Crystal & Case & Method & Distance from the Pd atom to its nearest neighbour, P (charge +1) [Å] & Displacement of the Pd atom from the lattice site (charge +1) [Å] & Distance from the Pd atom to its nearest neighbour, P (charge 0) [Å] & Displacement of the Pd atom from the lattice site (charge 0) [Å] & Distance from the Pd atom to its nearest neighbour, P (charge -1) [Å] & Displacement of the Pd atom from the lattice site (charge -1) [Å] \\
\hline
zinc-blende AlP & substitutional Pd impurity at the Al site (PdAl) & HSE06 & 2.32 & 0.24 & 2.35 & 0.13 & 2.36 & 0.16 \\